First-principles data

CHGNet 0.3.0 (machine-learned potential) predicts that the magnesium cadmium oxide MgCd3O4 in Pm-3m (remark: doubtful: the cell and its end members may not have kept one structure) has a ΔH_mix relative to CdO (Fm-3m) and MgO (Fm-3m) of 93.46 meV per atom.